Calculated properties

With PBE+D3(BJ), we obtain for an arsenic dopant on a sulfur site (next to 3 Ta) in ordered Ta₀.₅Nb₀.₅S₂ (P6₃/mmc, No. 194) (12.5% As) a mean dopant–neighbour distance over the 3 closest atoms of 2.677 Å and a relative change in volume per atom of 1.597 %.
With r2SCAN+D3(BJ), we obtain for Br substituting for Te (site 5 of 6) in InGaTe2 (P3m1) (16.7% Br) a mean dopant–neighbour distance over the 3 closest atoms of 2.968 Å and a relative change in volume per atom of -3.098 %.
With rev-vdW-DF2, we obtain for a lithium dopant on a germanium site in orthorhombic GeS (Pnma, No. 62) (25% Li) a mean dopant–neighbour distance over the 3 closest atoms of 2.623 Å and a relative change in volume per atom of -11.18 %.
Calculations on an iodine dopant on a tellurium site in WSTe (P-6m2, No. 187) (1 in 8) with PBE+D3(BJ) (remark: doubtful) yield a mean dopant–neighbour distance over the 3 closest atoms of 2.741 Å.